DFT results

According to r²SCAN, Zr replacing Si (Zr<sub>Si</sub>) in silicon carbodiimide nitride [Aea2] (remark: this charge state isn't settled) has a nearest-neighbour distance d<sub>NN</sub> of Zr (neighbour: N), charge +1 of 2.00 Å and a Zr dopant offset from the lattice site at q = +1 of 0.31 Å.